Simulation summary

According to HSE06, monoclinic K$_{3}$Mg$_{2}$SbO$_{6}$ (C2/m, #12) has a calculated min. direct gap of 5.22 eV.
At the HSE06+D3 level, orthorhombic ordered Hg$_{0.8}$Cd$_{0.2}$O (Imm2, #44) shows a calculated min. direct gap of 1.99 eV, a mass density of 10.80 g cm⁻³ and a signed distance to the hull of all other phases (positive above) of 43 meV/atom.
According to r2SCAN+U, tetragonal monocalcium ferrite (I$\bar{4}$, #82) has a calculated min. direct gap of 3.40 eV. In experiments on CaFe2O4 (orthorhombic, Pnma), the band gap is 1.9 eV.
At the r2SCAN+U level, triclinic lithium iron oxide Li$_{5}$Fe$_{3}$O$_{8}$ (P1, #1) shows a calculated min. direct gap of 0.71 eV.
According to HSE06, hexagonal Li$_{2}$BeTeBr$_{2}$ (P6$_{3}$mc, #186) has a calculated min. direct gap of 4.03 eV.
At the r2SCAN+U level, rhombohedral lithium nickel iron oxide LiNi$_{3}$Fe$_{2}$O$_{8}$ (R$\bar{3}$m, #166) shows a calculated min. direct gap of 1.06 eV.
At the r2SCANh level, double perovskite Ba2CdWO6 (Fm-3m, no. 225) shows a calculated min. direct gap of 4.56 eV, a mass density of 7.63 g cm⁻³ and a signed distance to the hull of all other phases (positive above) of -34 meV/atom.
According to r2SCAN+U, triclinic zinc nickel cobalt oxide ZnNiCo$_{3}$O$_{8}$ (P$\bar{1}$, #2) has a calculated min. direct gap of 1.33 eV.
At the PBE level, CrPSe (P213) shows a calculated min. direct gap of 1.28 eV.
At the r2SCAN level, V2O2(OH)3 (Cm) shows a calculated min. direct gap of 0.76 eV.
At the HSE06 level, tetragonal cesium holmium sulfide CsHoS$_{2}$ (I4/mcm, #140) (remark: 4f levels left out) shows a calculated min. direct gap of 3.53 eV.
At the HSE06 level, monoclinic Pd$_{2}$S$_{3}$Cl (C2/m, #12) shows a calculated min. direct gap of 1.53 eV.
According to r2SCAN+rVV10, triclinic magnesium indium selenide Mg$_{2}$In$_{2}$Se$_{5}$ (P1, #1) has a calculated min. direct gap of 1.89 eV.
According to HSE06, tetragonal palladium(IV) fluoride (P4$_{1}$2$_{1}$2, #92) has a calculated min. direct gap of 3.06 eV.
According to r2SCAN+U, triclinic manganese fluoride Mn$_{2}$F$_{5}$ (P$\bar{1}$, #2) has a calculated min. direct gap of 1.19 eV.
According to HSE06, RbAg2PO4 (I-42m) has a calculated min. direct gap of 3.63 eV, a mass density of 5.36 g cm⁻³ and a signed distance to the hull of all other phases (positive above) of -18 meV/atom.
According to HSEsol, RaTe (Pm-3m) has a calculated min. direct gap of 1.71 eV, a calculated band gap including spin-orbit coupling of 1.53 eV, a mass density of 7.55 g cm⁻³ and a signed distance to the hull of all other phases (positive above) of 108 meV/atom.
According to HSE06, 8H-SiC (P63mc) has a calculated min. direct gap of 4.44 eV. When SiC (3C, F-43m) is measured, the smallest direct gap is 6.0 eV (298 K).
According to HSE06, orthorhombic RbMn$_{4}$AsSe$_{3}$ (Amm2, #38) has a calculated min. direct gap of 2.31 eV.
At the r2SCAN+rVV10 level, CsSb2BSe5 (P-1) shows a calculated min. direct gap of 0.10 eV.
According to HSE06, rock salt lead monotelluride (Fm$\bar{3}$m, #225) has a calculated min. direct gap of 1.15 eV. In the lab, it shows a smallest direct gap of 0.32 eV (rocksalt, 300 K).
At the HSE06 level, cubic cesium thallium gallium fluoride CsTl$_{2}$GaF$_{6}$ (F$\bar{4}$3m, #216) shows a calculated min. direct gap of 5.33 eV, a mass density of 6.22 g cm⁻³ and a signed distance to the hull of all other phases (positive above) of 13 meV/atom.
At the HSE06 level, rhombohedral cesium silver cadmium sulfide CsAgCd$_{3}$S$_{4}$ (R3m, #160) shows a calculated min. direct gap of 0.86 eV.
According to HSE06, gudmundite (FeSbS) has a calculated min. direct gap of 1.70 eV.